ordered Sn0.5Ge0.5AlO3 in R3 was studied in PBE+D3(BJ), where its calculated energy gap equals 1.4 eV.
As measured, ScNiSb (F-43m) has a = 6.065 Å (MgAgAs type (half-Heusler)). half-Heusler ScNiSb in F-43m was studied in DFT-r2SCAN, where its cell parameter a equals 6.084 angstrom, its mass per unit volume equals 6.649 g cm⁻³ and its average nearest-neighbour interatomic distance equals 2.634 angstrom.
ordered In0.5Al0.5SnO3 in R3 was studied in DFT (LDA), where its calculated energy gap equals 1.1 eV.
Ag3Cu3Sn2 in Pmm2 ([010]–[100] shear strain: +2.25%) was studied in DFT (LDA), where its density of states N(E) averaged over approximately E_F ± 0.2 eV equals 0.282 states/eV per atom.
Mo3ReS8 in Imm2 (at 3 GPa) was studied in DFT-PBE, where its density of states N(E) averaged over approximately E_F ± 0.4 eV equals 0.240 states/eV per atom.
ordered Hf0.5Zr0.5O2 in Pban was studied in DFT-PBE, where its cell parameter a equals 5.100 angstrom, its cell parameter along the b axis equals 5.254 angstrom, its lattice constant c equals 5.099 angstrom, its mass per unit volume equals 8.111 g cm⁻³ and its average nearest-neighbour interatomic distance equals 2.062 angstrom.
Sr2PbSnO6 in I4/m was studied in mBJ (remark: doubtful), where its directionally averaged hole effective mass (harmonic mean) equals 1.148 m_0.
Within DFT-r2SCAN, Ag2Cu3Al3 in C2/m (at 2 GPa) is found to have a mean atomic volume of 14 A^3/atom.
Au3In5Sn3Sb in Amm2 ((001) plane strained biaxially by +0.75%) was studied in MACE-MPA-0 (machine-learned potential), where its mean atomic volume equals 27 A^3/atom.
Within DFT-PBE, Pd3Ga2Sb2 in C2/m is found to have an E_f of -0.4 eV/atom.
InCuAu2Sn2 in Immm was studied in DFT (LDA), where its density of states N(E) averaged over approximately E_F ± 0.2 eV equals 0.372 states/eV per atom.
Ti2CrN3 in P-3m1 (at the lattice parameters of Ti2MoN3) was studied in DFT-PBEsol, where its magnetization M equals 0.4 Bohr magnetons per atom.
Within DFT-PBE, NaCl-type HfC (remark: without LO-TO splitting) is found to have a top zone-centre optical mode of 434 cm⁻¹.
Within r²SCAN+rVV10, ordered In0.4Ga0.4Al0.2P in R3m ((0001) plane strained biaxially by -2.4%) is found to have a directionally averaged hole effective mass (harmonic mean) of 0.304 m_0.
In experiments on ScCd (CsCl type, Pm-3m) at ambient pressure, a = 3.513 Å (298 K). Within DFT-PBE, B2 ScCd (at 1 GPa) is found to have a cell parameter a of 3.528 angstrom, a mass per unit volume of 5.951 g cm⁻³, an average nearest-neighbour interatomic distance of 3.055 angstrom and a Sc-site bond length averaged over the 8 nearest neighbours of 3.055 angstrom.
Ti2ZrMoSi4 in Pm (uniaxially strained by -2% along [001]) was studied in DFT-PBE (remark: doubtful: the cell may not be fully relaxed), where its cell parameter a equals 5.072 angstrom, its cell parameter along the b axis equals 3.742 angstrom, its mass per unit volume equals 5.368 g cm⁻³ and its average transverse strain equals 0.619 %.